Within transition-state theory on r2SCAN+rVV10, the reaction Mo(PhEt)2 → C16H19Mo* + H* (by C-H scission; Mo(PhEt)2 = bis(ethylbenzene)molybdenum) at a full inhibitor layer of aniline (bound by aniline → C6H6N* + ½ H2; 2.0 per nm²), less one molecule per cell, on clean (110) facet of W (in-plane cell area 1.48 nm², pressure of the gas 10 Pa) (remark: not checked against measurements; a structure isn't fully relaxed; assumes that the H is carried off; with estimated vibrations) is found to have a common logarithm of the net per-site reaction rate in s⁻¹ at 150 °C, competition from other reactions ignored of 4.2, a common logarithm of the net per-site reaction rate in s⁻¹ at 250 °C, competition from other reactions ignored of 4.1 and a common logarithm of the net per-site reaction rate in s⁻¹ at 350 °C, competition from other reactions ignored of 4.1.

The reaction Mo(cht)(CO)3 → Mo(cht)(CO)2* + CO (Mo(cht)(CO)3 = tricarbonyl(cycloheptatriene)molybdenum) at a full inhibitor layer of (dimethylamino)trimethylsilane (bound by SiMe3(NMe2) + H* → SiC3H9* + C2H7N; 2.8 per nm²) on amorphous SiO<sub>2</sub> film surface with an areal OH density of 4.1/nm² (in-plane cell area 1.45 nm², pressure of the gas 10 Pa) was studied in transition-state theory on rev-vdW-DF2//r2SCAN+rVV10 (remark: not checked against measurements; a spectator ligand has slipped on or left its metal; from a constrained structure, not a true saddle; one patch of a glass that a learned potential made; the slab has a lower form; with estimated vibrations), where its common logarithm of the net per-site reaction rate in s⁻¹ at 150 °C, competition from other reactions ignored equals -34.7, its common logarithm of the net per-site reaction rate in s⁻¹ at 250 °C, competition from other reactions ignored equals -28.3 and its common logarithm of the net per-site reaction rate in s⁻¹ at 350 °C, competition from other reactions ignored equals -24.0.